Simulation summary

| compound | space group | case | theory | result |
|---|---|---|---|---|
| MgFe6Sn6 | P6/mmm | - | r2SCAN+SOC | magnetic anisotropy constant K -1.12 MJ/m³; MAE -0.26 meV per magnetic atom |
| CaScHfPt2 | I-4m2 | - | r2SCAN meta-GGA | Vzz at the Hf nucleus 15.0 ×10²¹ V/m²; Hf NQCC (absolute value) 1220 MHz; highest Hf NQR frequency 261 MHz |
| 6H-zinc sulfide | - | hole-type charge carriers | r2SCAN+SOC | Seebeck coefficient at 600 K and a carrier concentration of 1e+21 cm⁻³ 114 uV/K |
| rhombohedral barium hexafluoroiridate(IV) (BaIrF₆) | R3̄ | - | r2SCAN meta-GGA | calculated band gap including spin-orbit coupling 0.70 eV |